First-principles data

r2SCAN+U run on Gd2Mo2O7 [I41/a] finished: modulus of rigidity = 89 GPa, Young's modulus = 233 GPa